{"compound": "Sr8N4O", "space_group": "F-43m", "method": "HISS+SOC", "mean electron effective mass [m_e]": 0.81}
{"compound": "monoclinic ordered Y2Se1.5S0.5Te", "space_group": "C2", "method": "LAK", "mean electron effective mass [m_e]": 0.42}